First-principles data

MgZnS2 (space group P-4m2) by PET-MAD-S 1.6 (machine-learned potential) -> total energy with respect to the R3m structure -5.06 meV atom⁻¹
AlTe (space group R-3m) by HSE06+D3(BJ) (remark: doubtful: it includes the strain energy of another functional's geometry) -> total energy with respect to the R3m structure 2.66 meV atom⁻¹
BS (space group P-3m1) by rev-vdW-DF2 -> total energy with respect to the R3m structure -3.77 meV atom⁻¹
SeTe<sub>2</sub> (space group Cmcm) by PBEsol+D3 (remark: doubtful: it includes the strain energy of another functional's geometry) -> total energy with respect to the R3m structure 44.40 meV atom⁻¹
AlGaP<sub>2</sub> (space group P-4m2) by PBEsol -> total energy with respect to the R3m structure 1.17 meV atom⁻¹
CO<sub>3</sub>Sr (space group C2/m) by r2SCAN -> total energy with respect to the R3m structure 9.65 meV atom⁻¹
Nb2GaC (space group R-3m) by AM05 (remark: doubtful: it includes the strain energy of another functional's geometry) -> total energy with respect to the R3m structure 78.04 meV atom⁻¹
GaS (space group R-3m) by r²SCAN+rVV10 -> total energy with respect to the R3m structure 5.60 meV atom⁻¹
InSe (space group F-43m) by HSE06+D3(BJ) (remark: doubtful: it includes the strain energy of another functional's geometry) -> total energy with respect to the R3m structure 392.3 meV atom⁻¹
CdTe<sub>2</sub>Zn (space group P-4m2) by PBEsol+D3(BJ) -> total energy with respect to the R3m structure -7.98 meV atom⁻¹
cubic GeTe (space group Fm-3m) by rVV10 -> total energy with respect to the R3m structure 26.78 meV atom⁻¹
AlGaN<sub>2</sub> (space group P3m1) by PET-MAD-S 1.6+D3(BJ) (machine-learned potential) -> total energy with respect to the R3m structure -5.36 meV atom⁻¹
AlSe (space group R-3m) by PET-OMAD-S (machine-learned potential) (remark: doubtful: it includes the strain energy of another functional's geometry) -> total energy with respect to the R3m structure 1.88 meV atom⁻¹
CGe (space group P4<sub>2</sub>/mnm) by PBEsol -> total energy with respect to the R3m structure 103.3 meV atom⁻¹
zinc blende MgTe by PBEsol+D3(BJ) -> total energy with respect to the R3m structure -1.87 meV atom⁻¹